Simulation summary

Within LAK on r2SCAN geometries, an In atom (bonded to 5 O at 2.04 to 2.38 Å) in amorphous InGaZnO4 (defect-free, quenched sample 8) (remark: such values missed their lab check, which had only other elements; a learned potential made the glass) is found to have a ¹¹⁵In C_Q of -292 MHz.